Simulation summary

Crystal, Theory, Remark, Result
gas-phase protolysis TaH3Cp2 + HCl → TaH2Cp2Cl + H2, PBE0-D3(BJ)//ωB97X-D3(BJ), the same calculation in ωB97M-V missed its lab check on transition metals' reaction enthalpies, reaction enthalpy ΔH_r (298 K) -70.6 kJ/mol
gas-phase metathesis SiH(CH3)2(N(CH3)2) + SiH4 → SiH2(CH3)(N(CH3)2) + SiH3CH3, ωB97M-V//ωB97X-D3(BJ), not checked against measurements, reaction enthalpy ΔH_r (298 K) 7.2 kJ/mol; free enthalpy of reaction Δ_rG at 100 °C and 1 bar 3.4 kJ/mol; free enthalpy of reaction Δ_rG at 200 °C and 1 bar 2.4 kJ/mol; free enthalpy of reaction Δ_rG at 300 °C and 1 bar 1.4 kJ/mol; free enthalpy of reaction Δ_rG at 400 °C and 1 bar 0.4 kJ/mol
gas-phase formation of RuBrF4 and HF from RuF5 and HBr by protonolysis, PW6B95-D3(BJ)//ωB97X-D3(BJ), the same calculation in ωB97M-V missed its lab check on transition metals' reaction enthalpies, reaction enthalpy ΔH_r (298 K) -92.3 kJ/mol
formation of Si(CH3)3 and HF from SiH(CH3)3 and a free F atom via gas-phase abstraction, PBE0-D3(BJ)//ωB97X-D3(BJ), -, reaction enthalpy ΔH_r (298 K) -174.0 kJ/mol